Computed values

Q: What does r2SCAN+rVV10 give for an orthorhombic Ca<sub>2</sub>Si(011)/monoclinic Sr<sub>2</sub>B<sub>2</sub>O<sub>5</sub>(001) junction?
A: The work of separation is 1.01 J/m², the shortest distance across is 2.30 Å and the interface dipole is 1.49 eV.

Q: What does r2SCAN+rVV10 give for a hexagonal NbN(10-10)/cubic SrTiO<sub>3</sub>(100) junction?
A: The shortest distance across is 1.88 Å and the interface dipole is 1.28 eV.